Simulation summary

1. RbBiMnI₆ in P312, no. 149: r²SCAN with spin–orbit coupling orbital magnetic moment of manganese with spins along [0 1 −0.16] 0.028 μB, orbital magnetic moment of manganese with spins along [0 0.15 1] 0.026 μB
2. RaLa₂FeS₅ in I4/mcm, no. 140: r²SCAN shifted to the HSE06 gap 589 nm refractive index 1.90
3. Ba₆SnNb₄O₁₈ in R-3m, no. 166, substitutional W on the Nb site, 6c site at fractional coordinates (0, 0, 0.45), growth optimized for forming this defect: r²SCAN with HSE06 band edges (remark: further charges may be stable) formation energy E_f of the defect with charge +1 for a Fermi level at the top of the valence band -3.27 eV, formation energy E_f of the defect with charge 0 for a Fermi level at the top of the valence band 0.76 eV
4. alpha-V2O5 in Pmmn, Mo on V's site, in the growth that favours it most: r²SCAN+rVV10 with HSE06 band edges (remark: further charges may be stable) energy of defect formation with the Fermi level at the gap centre -0.64 eV
5. rock-salt PbTe, substitutional Co on the Pb site: HSE06 hybrid DFT (remark: further charges may be stable) zero-phonon line for hole capture in charge state -1 0.91 eV, reorganization energy for hole capture by the q = -1 defect 0.17 eV, average vibrational quantum for hole capture by a center of charge -1 10 meV, free-to-bound emission peak (radiative hole capture, initial q = -1) 0.74 eV, emission FWHM at room temperature for hole capture in charge state -1 0.22 eV
6. TaCo₂Rh in P4/mmm, no. 123: r2SCAN meta-GGA Curie temperature (Tc) 390 K
7. melt-quenched amorphous Al₂₅Hf₁₂.₅O₆₂.₅, substitutional Cu on the Hf site: HSE06 hybrid DFT (remark: this method missed its lab check; a learned potential made the glass) σ of the vertical level E − EV over sites, q = 0 → -1 0.40 eV
8. Pd(BF₄)F in P4/n, no. 85, at 300 kelvin: r2SCAN meta-GGA median MFP of heat-carrying phonons 9.6 nm, median relaxation time τ of the heat carriers 3.6 ps
9. Zr2FeP in P21/m: r²SCAN with spin–orbit coupling orbital magnetic moment of iron with spins along [1 0 −0.36] 0.056 μB, Fe orbital moment for magnetization along the b axis 0.053 μB
10. Cu2ZnSiSe3S in Cm: r2SCAN meta-GGA hole-polaron mass m_pol 0.75 m_0
11. CoPdAl₂ in P4/mmm, no. 123: r²SCAN with spin–orbit coupling MAE/V -0.13 MJ/m³, magneto-crystalline anisotropy energy E_MCA -0.042 meV per magnetic atom
12. MgFeF₅ in P2₁/c, no. 14: r²SCAN with spin–orbit coupling Fe orbital moment for magnetization along the b axis 0.011 μB, orbital magnetic moment of iron with spins along [1 0 0.13] 0.011 μB
13. TaNb2Ir in Ama2: r2SCAN meta-GGA Vzz at the Ir nucleus 2.07 ×10²¹ V/m², EFG asymmetry (Ir) 0.61
14. ScCoGa in C2/m: r²SCAN with spin–orbit coupling orbital moment μL of Sc with magnetisation parallel to [3 0 −2] -0.004 μB, orbital moment μL of Co with magnetisation parallel to [3 0 −2] 0.064 μB
15. Rb₂Sc₂UTe₆ in C2/m, no. 12: HSE06 hybrid DFT calculated smallest direct gap 1.81 eV
16. C22H13ClN2 in P-1: r²SCAN+rVV10 shifted to the HSE06 gap Abbe number 6.0
17. SrZrIr₂Al in I-4m2, no. 119: r2SCAN meta-GGA Vzz at the Ir nucleus -18.7 ×10²¹ V/m², EFG asymmetry (Ir) 0.97, absolute value of the nuclear quadrupole coupling constant of iridium 369 MHz, maximum iridium nuclear quadrupole resonance (NQR) frequency 212 MHz
18. LaPd3Au2 in P6/mmm, 197Au Mössbauer spectrum: r2SCAN meta-GGA Au quadrupole splitting -3.22 mm/s, Vzz at the Au nucleus -30.3 ×10²¹ V/m², EFG asymmetry (Au) 0.00
19. Zn2V3O8 in P1: r²SCAN+U total magnetic moment per atom 0.00 Bohr magnetons per atom
20. OsO₄ in C2/c, no. 15, recoil-free γ-ray resonance absorption by osmium-189: r²SCAN+rVV10 Mössbauer quadrupole coupling of osmium 0.41 mm/s, Vzz at the Os nucleus 0.57 ×10²¹ V/m², EFG asymmetry (Os) 0.04
21. Ba₄NiAu in C2/c, no. 15: r2SCAN meta-GGA absolute value of the nuclear quadrupole coupling constant of gold 92.9 MHz, maximum gold nuclear quadrupole resonance (NQR) frequency 47.9 MHz
22. Rh₂Pt in P-3m1, no. 164: r2SCAN meta-GGA Vzz at the Rh nucleus 0.26 ×10²¹ V/m², Vzz at the Pt nucleus 3.31 ×10²¹ V/m², EFG asymmetry (Pt) 0.00
23. MgGa2GeN4 in I-42m: r2SCAN meta-GGA no 2.256
24. double perovskite Sr₂NdTaO₆, substitutional W on the Ta site, in the growth limit that most favours this defect: r²SCAN with HSE06 band edges (remark: further charges may be stable) energy of defect formation with the Fermi level at the gap centre -0.55 eV
25. Ge3AsP2 in C2/m, electrons: HSE06 with spin–orbit coupling maximum S²σ/τ at room temperature for abs(S) ≥ 100 μV/K 31 ×10¹⁰ W/(m K² s)
26. ZrMn₂ in R-3m, no. 166: r²SCAN with spin–orbit coupling Zr orbital moment for magnetization along the c axis -0.014 μB, zirconium orbital moment m_orb for S ∥ a -0.021 μB
27. brunogeierite (Fe₂GeO₄), structure optimized with r2SCAN+U: LC-ωPBE calculated band gap Eg 7.97 eV; vs measured: optical gap 2.3 eV (spinel, single crystal, approximate, optical absorption edge)
28. orthorhombic Sr₂Si: r²SCAN with spin–orbit coupling (remark: The undoped crystal's own electrons and holes change the coefficient by 10 μV/K or more up to 10¹⁸ per cm³ at 600 K and up to 10¹⁹ at 900 K, and the second set's often at heavier doping and lower temperature too. Those values, of which some even have their sign reversed, hang on the gap, and on giving electrons and holes the same relaxation time. r2SCAN usually makes a gap too narrow) intrinsic electron or hole concentration at room temperature 7.7e+13 cm⁻³
29. Li2IrO3 in C2/c: r2SCAN meta-GGA ⟨q_Bader⟩(Li) 0.90 e, ⟨q_Bader⟩(Ir) 1.64 e, ⟨q_Bader⟩(O) -1.15 e
30. Cu₃AsO₄ in I-42m, no. 121: GW (G₀W₀@HSE06) calculated band gap Eg 1.13 eV
31. La₂ZnAl₂ in C2/m, no. 12: r2SCAN meta-GGA Vzz at the Zn nucleus 2.41 ×10²¹ V/m², EFG asymmetry (Zn) 0.73, absolute value of the nuclear quadrupole coupling constant of zinc 7.11 MHz, maximum zinc nuclear quadrupole resonance (NQR) frequency 1.97 MHz
32. Ra₂BiIrO₆ in Fm-3m, no. 225, recoil-free γ-ray resonance absorption by iridium-193: r2SCAN meta-GGA Ir quadrupole splitting 0.00 mm/s